DFT results

Formula  Space group  Case  expt.  Functional  Remark  Result
Ru2Co3Ag  P4/mmm  -  -  MACE-MPA-0 (machine-learned potential)  -  elastic stiffness coefficient c44 102.9 GPa; Poisson's ratio (Voigt–Reuss–Hill average) 0.264; longitudinal sound speed in the polycrystalline material 5.400 km/s; transverse wave speed cT in a polycrystalline solid 3.056 km/s; elastic Debye temperature θD 429.1 K
Li3SiF7  Cm  -  -  GW (G0W0@r2SCAN)  -  calculated minimum direct band gap 12.30 eV
Rb2PoCl6  Fm-3m  -  -  PBEsol+SOC  -  elastic stiffness coefficient c44 7.08 GPa; Poisson's ratio (Voigt–Reuss–Hill average) 0.282; longitudinal sound speed in the polycrystalline material 2.379 km/s; transverse wave speed cT in a polycrystalline solid 1.311 km/s; elastic Debye temperature θD 139.0 K
Mg3HgO4  P4/nmm  -  -  GGA-PBEsol  -  enthalpy of formation -2.03 eV per atom
SrCuZn2Ga  Imm2  -  -  LDA  -  V/N 18.1 Å³/atom
Y3AuAl3Ge2  P-62m  -  -  PET-MAD-S 1.6 (machine-learned potential)  -  K0 84 GPa
TiMoWAl  P4mm  -  -  LDA  -  calculated energy gap 0.00 eV
GaAl3AsSb3  R3m  +1.5% uniaxial deformation along [1-100]  -  PET-OMat-S+D3(BJ) (machine-learned potential)  -  lowest zone-center optical phonon frequency (negative if imaginary) 36.53 cm^-1
SnTiPtSe6  R3  -  -  rSCAN  -  calculated energy gap 0.30 eV
arsenopyrite-type IrN2  -  +1.5% uniaxial deformation along [100]  -  LDA  -  V/N 9.0 Å³/atom
K3AuSe2  R-3c  -  -  WC  doubtful: it includes the strain energy of another functional's geometry  enthalpy of formation -0.94 eV per atom
VMo2S5Se  P3m1  using the WMo2S5Se cell parameters  -  LDA  -  density of states within about 0.2 eV of the Fermi energy 0.376 states/eV per atom; max. atomic spin moment ms 0.000 μ_B
LuY2N3  Imm2  -  -  SevenNet-0+D3(BJ) (machine-learned potential)  -  K0 125 GPa
PbS2  Pnnm  -  -  AFQMC  -  cohesive energy (E_coh) 3.414 eV per atom
TaNbVN3  Cm  -  -  SCAN+rVV10  -  density of states within about 0.2 eV of the Fermi energy 0.089 states/eV per atom
rhombohedral BaBiO3  -  -  -  r2SCAN+rVV10  doubtful: the cell's symmetry or starting geometry may have kept it from a lower structure  calculated energy gap 0.35 eV
Al3P2As  Pmn21  -  -  LMBJ  -  calculated energy gap 1.99 eV
Pb3Sn3S4Se2  P3m1  -  -  HSE  doubtful: it includes the strain energy of another functional's geometry  enthalpy of formation -0.45 eV per atom
MgTi  P-6m2  -  -  GGA-PBEsol  -  bulk resistivity at room temperature 51.6 micro-ohm cm
Y2B2O4SeS  Cm  -  -  r2SCAN+D3(BJ)  -  V/N 18.7 Å³/atom
rhombohedral LaFeO3  -  +2.4% biaxial strain in (0001), no Poisson relaxation  unstrained LaFeO3 (orthorhombic perovskite, Pnma): saturation moment per atom 0.0088 μB (single crystal, in a saturating field, weak ferromagnetic moment of canted antiferromagnet)  vdW-DF-C09  -  net spin moment 0.77 μ_B/atom
Nb4AuSiC2  P-6m2  -  -  r²SCAN  -  density of states within about 0.2 eV of the Fermi energy 0.494 states/eV per atom
BeGaAlTe4  I-4  +0.8% isotropic strain within the (001) plane  -  HISS+SOC  -  calculated energy gap 1.75 eV
PbSnTe2  R3m  -  -  HSE  -  calculated energy gap 0.72 eV
BaNi2Ti2O7  I4/mmm  -  -  GGA-PBEsol  not the ground state  lowest zone-center optical phonon frequency (negative if imaginary) -208.1 cm^-1
B4SbAs3  P-43m  -  -  r²SCAN  -  Tr(κL)/3 at 300 K 330.4 W/m·K; average κL at 300 K (isotopically pure) 395.5 W/m·K
ZrSSe  P3m1  at 1.5 GPa  -  GFN1-xTB (tight binding)  doubtful: it relaxed to a cell whose proportions differ from the given one's by over 8%  V/N 22.3 Å³/atom
InGaAl2N4  P3m1  -  -  r²SCAN  -  a-axis length 3.225 angstrom; c lattice constant 10.55 angstrom; ρ 5.146 g/cm3; mean nearest-neighbour (NN) spacing 1.930 angstrom
ZnBe4SSe4  I-4m2  -  -  EV93  -  calculated minimum direct band gap 2.974 eV
YHf2  R-3m  -  -  MACE-MPA-0 (machine-learned potential)  without LO-TO splitting  highest optical phonon frequency at Γ 113 cm^-1
Rb4I3BrF4  Amm2  +1.5% uniaxial strain along [001], other dimensions held  -  GGA-PBEsol  -  E(ε) − E(0) 1.112 meV atom⁻¹; σ (uniaxial, tension positive) 0.789 GPa
Ge5SSe3Te  R3m  +1% biaxial strain in (0001), no Poisson relaxation  -  r²SCAN  -  mean nearest-neighbour (NN) spacing 2.655 angstrom; shortest bond length from Te to its first coordination sphere 2.769 angstrom; longest Te–neighbour distance in the first coordination sphere 3.289 angstrom